{"compound": "an O vacancy with added F near the interface of amorphous SiO2 on amorphous InGaZnO4", "system": "6.3 Å into the amorphous InGaZnO4 from interface 2", "method": "r2SCAN", "remark": "one site in one model; an unsure charge correction; a lower structure may be missing; not checked against measurements", "E_b(F) at E_F = E_V of a-InGaZnO4 (vs. free F atom, E_b > 0 means bound) [eV]": 3.49, "dissociation energy for release of a free F atom, E_F at midgap of a-InGaZnO4 [eV]": 4.24, "E_b(F) at E_F = E_C of a-InGaZnO4 (vs. free F atom, E_b > 0 means bound) [eV]": 5.00}
{"compound": "TaCl5 adsorbed on a free monolayer of MoS2", "system": "coverage 0.72 per nm², intact", "method": "rev-vdW-DF2//r2SCAN+rVV10", "remark": "not checked against measurements", "E_slab+ads − E_slab − E_ads,free [eV]": -0.43}
{"compound": "wurtzite ZnO with Si replacing Zn at the 180° domain wall on (21-30)", "system": "kinked IDB*, kink spacing 2½ cells, migrating by kink motion, charge state +2, one defect per 89 Å² of wall", "method": "LDA on r2SCAN+rVV10 geometries", "remark": "not checked against measurements", "E_b of the pristine domain wall (same wall area) [eV]": 0.524}
{"compound": "Zn2SiO4 glass", "system": "reaction Si-O + HF → Si-F + H-O of one molecule with one Si-O bond, at one 1.6 Å bond picked for a low transition state, with the attacked Si bonded to 4 O, and the leaving O to 1 Si and 1 Zn at an angle of 109° to the bond, at the transition state", "method": "r2SCAN+rVV10", "remark": "a learned potential made the glass; other bonds change too; a higher saddle may lie on the way", "distance between the attacked Si and the leaving O [Å]": 1.70, "Si···F separation of the attacked centre and the guest molecule's F [Å]": 2.16, "distance between the F of the molecule and the transferred H [Å]": 2.12, "internuclear distance r from the migrating H to the leaving-group O [Å]": 1.00}
{"compound": "RP-type layered perovskite Sr3Ti2O7", "system": "(001) film clamped to the lattice of SrVO3, space group Ccce, the ideal Ruddlesden-Popper cell's axes a ≤ b", "method": "r2SCAN+rVV10", "remark": "this method missed its lab check; r2SCAN+rVV10 missed a lab check of how strain shifts anatase's soft mode", "polar soft-mode frequency ω_SM along a [cm-1]": 167, "wavenumber of the soft transverse optical phonon polarised along b [cm-1]": 167, "soft-mode frequency (E ∥ c) [cm-1]": 200, "fractional soft-mode contribution to ε_ion along a": 0.23, "fraction of the b-axis ionic permittivity due to the soft mode": 0.23, "fraction of the c-axis ionic permittivity due to the soft mode": 0.39}
{"compound": "the Al vacancy on Al-terminated L12 Al3Sc(110)", "system": "ideal cut, lowest-energy termination", "method": "PBEsol + transition-state theory with r2SCAN vibrations", "remark": "the same calculation in r2SCAN missed its lab check on pure metals' adatoms", "log10 of the surface-defect hopping diffusivity in cm²/s at 300 °C, transverse to [001]": -11.1, "lg(δD) for surface mass transport, δD in cm³/s, T = 100 °C, across [001], stoichiometric crystal": -29.6, "lg(δD) for surface mass transport, δD in cm³/s, T = 300 °C, across [001], stoichiometric crystal": -22.6, "lg(δD) for surface mass transport, δD in cm³/s, T = 400 °C, across [001], stoichiometric crystal": -20.7}
{"compound": "amorphous indium gallium zinc oxide with an atomic ratio of In:Ga:Zn = 3:1:2", "system": "O atom (bonded to 2 In, 1 Ga and 1 Zn; 3.20 Å from the defect) at an O vacancy holding two H (charge 0; as two H on metals; the missing O was bonded to 4 In; nearest metals In at 1.9 Å, In at 2.2 Å, In at 2.4 Å, In at 2.4 Å and Ga at 3.4 Å)", "method": "r2SCAN", "remark": "such values missed their lab check; a learned potential made the glass", "oxygen-17 quadrupolar coupling C_Q [MHz]": -2.82, "EFG asymmetry parameter η": 0.76}
{"compound": "CoSi2(111) surface reaction SiH3N(CH3)2* → SiH2N(CH3)2* + H* (Si-terminated slab, 16.1 at./nm² of preadsorbed Si)", "system": "1.12 nm² surface supercell", "method": "harmonic transition-state theory on rev-vdW-DF2", "remark": "this method missed its lab check on clean surfaces' barriers; may be too fast, as any rise to the separated fragments isn't counted", "log₁₀ of the forward rate constant k_f (s⁻¹) at 200 °C": 8.6, "log₁₀ of the forward rate constant k_f (s⁻¹) at 300 °C": 9.3, "log₁₀ of the forward rate constant k_f (s⁻¹) at 400 °C": 9.7, "base-10 logarithm of the reactive sticking coefficient at 300 °C": -3.0}